DD-RSH-CAM run on F₃P (#40) finished: calculated bandgap = 10.92 eV
WC run on CoNiZr₄ (#97) finished: calculated bandgap = 0.00 eV
HSE06 run on cotunnite-type BaF₂ finished: calculated bandgap = 9.15 eV; vs lab value: BaF2 (cubic fluorite, Fm-3m): band gap 11.0 eV
N12-SX run on rhombohedral BS finished: calculated bandgap = 3.06 eV; vs lab value: optical gap 3.1 eV (rhombohedral (r-BS), powder, absorption onset at 400 nm, p-type, UV-vis absorption)
PBEsol+DMFT run on CdCuHgMgO₄ (#8) finished: calculated bandgap = 1.19 eV
mBEEF run on O₃ScY (#148) finished: calculated bandgap = 5.07 eV; vs lab value: O3ScY (amorphous): band gap 6.0 eV (film)
HSE06 run on CHf₃O₂ (#71), +2% equibiaxial strain in (001) finished: calculated bandgap = 0.00 eV
GW (G0W0@HSE06) run on rock-salt BrCs finished: calculated bandgap = 7.15 eV; vs lab value: BrCs (CsCl type, Pm-3m): band gap 7.3 eV (mostly low-temperature values)
HSE06 run on BInP₂ (#160) finished: calculated bandgap = 0.62 eV
HSE06 run on ordered Hg₀.₂Zn₀.₈Te (#119), [100], [001] shear strain component = +1.2% finished: calculated bandgap = 1.53 eV
HSEsol run on GaN (#136), at 4 gigapascals finished: calculated bandgap = 3.25 eV; vs lab value: GaN (P63mc) at ambient pressure: band gap 3.42 eV (direct)
PBEsol run on B₂Ga₂InSb₅ (#160) finished: calculated bandgap = 0.00 eV
LDA run on NbRu₂V₃ (#123) finished: calculated bandgap = 0.00 eV
r2SCAN+rVV10 run on F₆NaRu (#148), -0.5% equibiaxial strain in (0001) finished: calculated bandgap = 2.05 eV
HSE06 run on TaNb2V3Mn6 (Cmmm) finished: calculated bandgap = 0.00 eV
HSE06 run on Br₂Cl₄Rb₂Ti (#139) finished: calculated bandgap = 3.01 eV
HSE06 run on AuIn2Pd2Sb (R-3m) finished: calculated bandgap = 0.00 eV
PBEsol+D3(BJ) run on Cd₄PbSe₅ (#44) finished: calculated bandgap = 1.20 eV
HSE06 run on HfP₂Ru₂ (#139) finished: calculated bandgap = 0.00 eV
WC run on AlMoNbW (#99), in the TiNbMoAl lattice finished: calculated bandgap = 0.00 eV
GAM run on BaCdF₆Sr (#44) finished: calculated bandgap = 4.94 eV
PBE0-1/3 run on AgBi₂CuSe₄ (#82), at 4 gigapascals finished: calculated bandgap = 2.18 eV
HSE06 run on Al₂MgO₆Zn₂ (#160) finished: calculated bandgap = 4.06 eV
r2SCAN0 run on Ag₂LaSe₄Y (#10) finished: calculated bandgap = 3.48 eV